DFT results

formula & case & method & remark & nuclear quadrupole coupling constant of ⁸⁷Sr [MHz] & Voronoi atomic spin population ρ [electrons] \\
\hline
tetragonal SrTiO$_3$ & oxygen–titanium divacancy, charge -1, spin 1/2, on the O site with 4 Sr and 2 Ti at a mean 2.49 Å, about C1 symmetry, nucleus: Sr with 12 O at 2.64 to 3.02 Å, 3.02 Å from the atom with the most spin & PBEsol on HSE06 geometries & this charge is never the stable one; some of the distortion may be the host's own & 21.7 & 0.000 \\